DFT results

Formula & Symmetry & Functional & Result \\
\hline
InCuCsP$_6$O$_{18}$ & P$\bar{1}$ & DFT-r2SCAN & DOS effective mass m$_d$* of the conduction band 7.1 m₀; electron effective density of states (Nc) at room temperature 4.7e+20 per cm³; splitting between the lowest CB and the next like-spin CB 2.89 eV; energy of the opposite-spin conduction band minimum above the CBM 2.46 eV; hole DOS mass m$_{dh}$ 13 m₀; effective density of states in the valence band at room temperature 1.2e+21 per cm³ \\
ThLi$_2$K$_2$S$_4$ & C2/m & DFT-r2SCAN & DOS effective mass m$_d$* of the conduction band 2.0 m₀; electron effective density of states (Nc) at room temperature 7e+19 per cm³; gap to the next-higher conduction band 0.75 eV; hole effective mass m$_h$* 2.9 m₀; hole DOS mass m$_{dh}$ 4.3 m₀; effective density of states in the valence band at room temperature 2.3e+20 per cm³ \\
AgFr$_4$Br$_3$ & Cmmm & r²SCAN+rVV10 & DOS effective mass m$_d$* of the conduction band 0.93 m₀; electron effective density of states (Nc) at room temperature 2.2e+19 per cm³; gap to the next-higher conduction band 0.54 eV; hole effective mass m$_h$* 2.7 m₀; hole DOS mass m$_{dh}$ 4.4 m₀; effective density of states in the valence band at room temperature 2.3e+20 per cm³ \\
MoTi$_3$Bi$_6$O$_{18}$ & P1 & DFT-r2SCAN & DOS effective mass m$_d$* of the conduction band 4.8 m₀; electron effective density of states (Nc) at room temperature 2.6e+20 per cm³; gap to the next-higher conduction band 0.19 eV; hole effective mass m$_h$* 6.4 m₀; hole DOS mass m$_{dh}$ 8.5 m₀; effective density of states in the valence band at room temperature 6.3e+20 per cm³ \\
MoScAc$_2$O$_6$ & P2$_1$/c & r²SCAN+U & DOS effective mass m$_d$* of the conduction band 1.8 m₀; electron effective density of states (Nc) at room temperature 6e+19 per cm³; splitting between the lowest CB and the next like-spin CB 0.21 eV; hole effective mass m$_h$* 3.7 m₀; hole DOS mass m$_{dh}$ 4.9 m₀; effective density of states in the valence band at room temperature 2.7e+20 per cm³ \\
CeLi$_2$NaBr$_6$ & R3 & r²SCAN+U & DOS effective mass m$_d$* of the conduction band 39 m₀; electron effective density of states (Nc) at room temperature 6e+21 per cm³; splitting between the lowest CB and the next like-spin CB 0.00 eV; energy of the opposite-spin conduction band minimum above the CBM 0.84 eV; hole DOS mass m$_{dh}$ 26 m₀; effective density of states in the valence band at room temperature 3.3e+21 per cm³ \\
CoFrCl$_3$ & P6$_3$/mmc & r²SCAN+U+rVV10 & DOS effective mass m$_d$* of the conduction band 16 m₀; electron effective density of states (Nc) at room temperature 1.6e+21 per cm³; splitting between the lowest CB and the next like-spin CB 0.71 eV; hole effective mass m$_h$* 3.3 m₀; hole DOS mass m$_{dh}$ 6.3 m₀; effective density of states in the valence band at room temperature 3.9e+20 per cm³ \\
sodium tetrabromogallate (NaGaBr$_4$) & Pnma & r²SCAN+rVV10 & DOS effective mass m$_d$* of the conduction band 0.54 m₀; electron effective density of states (Nc) at room temperature 1e+19 per cm³; gap to the next-higher conduction band 0.20 eV; hole effective mass m$_h$* 2.9 m₀; hole DOS mass m$_{dh}$ 5.5 m₀; effective density of states in the valence band at room temperature 3.2e+20 per cm³ \\
cryolite-type sodium hexafluorochromate(III) & - & r²SCAN+U & DOS effective mass m$_d$* of the conduction band 11 m₀; electron effective density of states (Nc) at room temperature 8.9e+20 per cm³; splitting between the lowest CB and the next like-spin CB 0.00 eV; energy of the opposite-spin conduction band minimum above the CBM 0.81 eV; hole effective mass m$_h$* 27 m₀; hole DOS mass m$_{dh}$ 14 m₀ \\
Ag$_4$BaTe$_3$ & P4/mmm & r²SCAN+rVV10 & DOS effective mass m$_d$* of the conduction band 0.38 m₀; electron effective density of states (Nc) at room temperature 5.9e+18 per cm³; gap to the next-higher conduction band 1.32 eV; hole effective mass m$_h$* 0.81 m₀; hole DOS mass m$_{dh}$ 3.6 m₀; effective density of states in the valence band at room temperature 1.7e+20 per cm³ \\
Ti$_7$Zr$_5$O$_{24}$ & Pc & DFT-r2SCAN & DOS effective mass m$_d$* of the conduction band 8.8 m₀; electron effective density of states (Nc) at room temperature 6.5e+20 per cm³; gap to the next-higher conduction band 0.00 eV; hole effective mass m$_h$* 6.4 m₀; hole DOS mass m$_{dh}$ 7.5 m₀; effective density of states in the valence band at room temperature 5.2e+20 per cm³ \\
lithium aluminum oxide (LiAlO$_2$) & P4$_1$2$_1$2 & DFT-r2SCAN & DOS effective mass m$_d$* of the conduction band 0.49 m₀; electron effective density of states (Nc) at room temperature 8.6e+18 per cm³; gap to the next-higher conduction band 3.51 eV; hole effective mass m$_h$* 3.3 m₀; hole DOS mass m$_{dh}$ 3.0 m₀; effective density of states in the valence band at room temperature 1.3e+20 per cm³ \\
Mg$_7$Si$_2$O$_{14}$H$_6$ & P6$_3$ & DFT-r2SCAN & DOS effective mass m$_d$* of the conduction band 0.43 m₀; electron effective density of states (Nc) at room temperature 7e+18 per cm³; gap to the next-higher conduction band 1.65 eV; hole effective mass m$_h$* 17 m₀; hole DOS mass m$_{dh}$ 21 m₀; effective density of states in the valence band at room temperature 2.4e+21 per cm³ \\
GdLiFr$_2$Br$_6$ & Fm$\bar{3}$m & r²SCAN+rVV10 & DOS effective mass m$_d$* of the conduction band 27 m₀; electron effective density of states (Nc) at room temperature 3.4e+21 per cm³; splitting between the lowest CB and the next like-spin CB 0.05 eV; energy of the opposite-spin conduction band minimum above the CBM 0.93 eV; hole effective mass m$_h$* 1.7 m₀; hole DOS mass m$_{dh}$ 6.5 m₀ \\
ZrNpSrO$_6$ & P$\bar{3}$1c & DFT-r2SCAN & DOS effective mass m$_d$* of the conduction band 16 m₀; electron effective density of states (Nc) at room temperature 1.6e+21 per cm³; splitting between the lowest CB and the next like-spin CB 0.00 eV; energy of the opposite-spin conduction band minimum above the CBM 0.08 eV; hole DOS mass m$_{dh}$ 29 m₀; effective density of states in the valence band at room temperature 4e+21 per cm³ \\
ErSmNCl$_3$ & C2/m & r²SCAN+rVV10 & DOS effective mass m$_d$* of the conduction band 1.6 m₀; electron effective density of states (Nc) at room temperature 4.9e+19 per cm³; gap to the next-higher conduction band 1.42 eV; hole effective mass m$_h$* 2.3 m₀; hole DOS mass m$_{dh}$ 7.5 m₀; effective density of states in the valence band at room temperature 5.1e+20 per cm³ \\